Simulation summary

| Compound | System | Method | Remark | Result |
|---|---|---|---|---|
| Ga in place of one Ti atom 3.8 Å below the Si/Ti-terminated Ti5Si3(0001) surface | - | rev-vdW-DF2 | this method missed its lab check on pure metals; run without spin, though it may be magnetic | substitutional incorporation energy (Ga source: gaseous GaH₃ minus 3/2 H₂, Ti sink: crystalline Ti) 0.07 eV |
| substitutional Hf on the W site in amorphous Ni₅₅W₄₅ | mean over sites | PBEsol on r2SCAN geometries | not checked against measurements; a learned potential made the glass; only 1 site gave a value | substitutional formation energy referenced to bulk Hf and bulk W -0.74 eV |
| one Zr dopant at a first-layer Ti lattice site of the Ti(0001) slab | - | BEEF-vdW on rescaled rev-vdW-DF2 geometries | the same calculation in rev-vdW-DF2 missed its lab check on pure metals; magnetic, but relaxed without spin | substitution energy of Zr for Ti relative to bulk Zr and bulk Ti -0.13 eV; energy of the impurity at this site relative to the same kind of site 4.5 Å deep (negative means more stable here) -0.33 eV |
| Sb in place of one N atom 4.8 Å below the N-terminated ε-TaN(10-11) surface | - | r2SCAN+rVV10 on rescaled rev-vdW-DF2 geometries | the same calculation in rev-vdW-DF2 missed its lab check on pure metals | substitutional formation energy of Sb on the N site, referenced to SbH₃(g) − 3/2 H₂ for Sb and NH₃(g) − 3/2 H₂ for N 8.91 eV |
| Sc_Rh defect 5.2 Å below the Rh(110) surface | - | BEEF-vdW on rescaled rev-vdW-DF2 geometries | the same calculation in rev-vdW-DF2 missed its lab check on pure metals; run without spin, though it may be magnetic | substitution energy of Sc for Rh relative to bulk Sc and bulk Rh -2.22 eV |
| Zr_Mo defect at a depth of 0.1 Å in Mo/Si-terminated tetragonal MoSi₂(110) | - | rev-vdW-DF2 | this method missed its lab check on pure metals | substitution energy of Zr for Mo relative to bulk Zr and bulk Mo -0.65 eV; energy of the impurity at this site relative to the same kind of site 4.6 Å deep (negative means more stable here) -1.55 eV |
| Pd_Ru defect 3.0 Å below the Ru(101̄0) surface | - | BEEF-vdW on rescaled rev-vdW-DF2 geometries | the same calculation in rev-vdW-DF2 missed its lab check on pure metals | substitution energy of Pd for Ru relative to bulk Pd and bulk Ru 0.67 eV; energy of the impurity at this site relative to the same kind of site 4.6 Å deep (negative means more stable here) 0.15 eV |
| single Ga-for-Ni substitution 0.1 Å under the mixed Ni–Si termination of NiSi(010) | axes b < a < c, Ga relaxes off the site | BEEF-vdW on rescaled rev-vdW-DF2 geometries | the same calculation in rev-vdW-DF2 missed its lab check on pure metals | E_sub (Ga from GaH₃(g) − 3/2 H₂(g), Ni to FM bulk Ni) -1.01 eV; energy of the impurity at this site relative to the same kind of site 5.0 Å deep (negative means more stable here) -2.05 eV |
| single Mo-for-Co substitution 1.9 Å under the mixed Co–Si termination of CoSi₂(110) | Mo relaxes off the site | r2SCAN+rVV10 on rescaled rev-vdW-DF2 geometries | the same calculation in rev-vdW-DF2 missed its lab check on pure metals; metastable, as the impurity lies lower away from the site | reaction energy for substituting Mo for Co, consuming solid Mo and forming ferromagnetic solid Co 1.68 eV |
| Rh substituting for one Si atom in the outermost layer of the Si/Ti-terminated C54-TiSi₂(131) surface | axes a < b < c | BEEF-vdW on rescaled rev-vdW-DF2 geometries | the same calculation in rev-vdW-DF2 missed its lab check on pure metals | substitution energy of Rh for Si relative to bulk Rh and bulk Si 0.31 eV; energy of the impurity at this site relative to the same kind of site 4.6 Å deep (negative means more stable here) -0.69 eV |
| single Pt_Ti substitution 0.2 Å below the (100) surface of TiN | - | r2SCAN+rVV10 on rescaled rev-vdW-DF2 geometries | the same calculation in rev-vdW-DF2 missed its lab check on pure metals | substitution energy of Pt for Ti relative to bulk Pt and bulk Ti 5.46 eV; energy of the impurity at this site relative to the same kind of site 4.2 Å deep (negative means more stable here) -2.21 eV |
| substitutional V on the Ta site in amorphous Ir₄₅Ta₅₅ | mean over sites | RPBE on r2SCAN geometries | not checked against measurements; a learned potential made the glass; only 2 sites gave a value | substitutional formation energy referenced to bulk V and bulk Ta -0.22 eV |
| Rh in place of one Mo atom 5.2 Å below the Mo(111) surface | - | RPBE on rescaled rev-vdW-DF2 geometries | the same calculation in rev-vdW-DF2 missed its lab check on pure metals | substitution energy of Rh for Mo relative to bulk Rh and bulk Mo 0.63 eV |
| substitutional Sb on the W site in amorphous W₂C | mean over sites | PBEsol on r2SCAN geometries | not checked against measurements; a learned potential made the glass | substitutional formation energy referenced to bulk Sb and bulk W 2.27 eV |
| H in place of one Al atom 1.1 Å below the Al-terminated Al3Ti(110) surface | H sits at the side of the vacancy, whose formation is included | RPBE on rescaled rev-vdW-DF2 geometries | the same calculation in rev-vdW-DF2 missed its lab check on pure metals | replacement energy of Al by H, with ½ H₂(g) as the H source and solid Al as the Al reservoir 1.82 eV; energy of the impurity at this site relative to the same kind of site 4.0 Å deep (negative means more stable here) -0.22 eV |
| Zr_Al defect 2.4 Å below the Al(111) surface | - | rev-vdW-DF2 | this method missed its lab check on pure metals | substitution energy of Zr for Al relative to bulk Zr and bulk Al -1.13 eV; energy of the impurity at this site relative to the same kind of site 4.7 Å deep (negative means more stable here) 0.25 eV |
| Pd in place of one Ti atom 0.8 Å below the Si/Ti-terminated TiSi(210) surface | axes b < c < a | r2SCAN+rVV10 on rescaled rev-vdW-DF2 geometries | the same calculation in rev-vdW-DF2 missed its lab check on pure metals | substitution energy of Pd for Ti relative to bulk Pd and bulk Ti 0.99 eV; energy of the impurity at this site relative to the same kind of site 5.1 Å deep (negative means more stable here) -0.94 eV |
| Pd substituting for one Si atom at a depth of 4.2 Å in Si-terminated TaSi₂(101̄2) | - | BEEF-vdW on rescaled rev-vdW-DF2 geometries | the same calculation in rev-vdW-DF2 missed its lab check on pure metals | substitution energy of Pd for Si relative to bulk Pd and bulk Si 1.34 eV |
| MnP-type RhSi(011) slab with one Pd-for-Si substitution 4.2 Å from its Si-terminated surface | axes b < a < c | rev-vdW-DF2 | this method missed its lab check on pure metals | substitution energy of Pd for Si relative to bulk Pd and bulk Si 3.01 eV |
| single H-for-Mo substitution 4.1 Å under the terminating Si plane of Mo₃Si(110) | H sits at the side of the vacancy, whose formation is included | rev-vdW-DF2 | this method missed its lab check on pure metals | replacement energy of Mo by H, with ½ H₂(g) as the H source and solid Mo as the Mo reservoir 2.08 eV |